Q: What does r2SCAN and r2SCAN+rVV10 give for ordered Mg0.5Cd0.5Te (space group No. 122)?
A: The highest LO frequency of the IR-active modes is 273 cm⁻¹.

Task: estimate the r2SCAN+U and HSE06 result for La2ZnCrO6 (lanthanum zinc chromium oxide) (space group No. 2).
Answer: highest LO frequency of the IR-active modes 713 cm⁻¹

Task: estimate the DFT (r2SCAN) result for SrZrSi3O9 (space group No. 188).
Answer: highest LO frequency of the IR-active modes 1123 cm⁻¹

Task: estimate the DFT (r2SCAN) result for BaH2 (barium hydride) (space group No. 62).
Answer: highest LO frequency of the IR-active modes 1027 cm⁻¹

Q: What does r2SCAN and HSE06 give for double perovskite Sr2InOsO6?
A: The highest LO frequency of the IR-active modes is 739 cm⁻¹.

Q: What does r2SCAN and HSE06 give for Li3SrMnN3 (space group R-3)?
A: The highest LO frequency of the IR-active modes is 835 cm⁻¹.

Q: What does r2SCAN and r2SCAN+rVV10 give for P (space group No. 10)?
A: The highest LO frequency of the IR-active modes is 474 cm⁻¹.

Q: What does DFT (r2SCAN) give for berlinite (AlPO4) (space group P3121)?
A: The highest LO frequency of the IR-active modes is 1245 cm⁻¹.

Q: What does r2SCAN+U give for Ca2NiTiO6 (calcium nickel titanium oxide) (space group No. 148)?
A: The highest LO frequency of the IR-active modes is 739 cm⁻¹.

Q: What does r2SCAN+U and HSE06 give for MgFe2O4 (magnesium iron oxide) (space group No. 63)?
A: The highest LO frequency of the IR-active modes is 710 cm⁻¹.

Q: What does r2SCAN+U and HSE06 give for FeZrF6 (iron zirconium fluoride) (space group No. 2)?
A: The highest LO frequency of the IR-active modes is 644 cm⁻¹.

Task: estimate the r2SCAN and r2SCAN+rVV10 result for Hg3BeTe4 (mercury beryllium telluride) (space group No. 215).
Answer: highest LO frequency of the IR-active modes 404 cm⁻¹